First-principles data

At the BLYP level, MoP in P-6m2 shows an average DOS within approximately ±0.4 eV of the Fermi level of 0.405 states/eV per atom.
According to hybrid DFT (HSE06), a neutral Cu vacancy (site 1 of 5) in Cu5Si in Cm (36-atom cell) has an average DOS within approximately ±0.4 eV of the Fermi level of 0.230 states/eV per atom.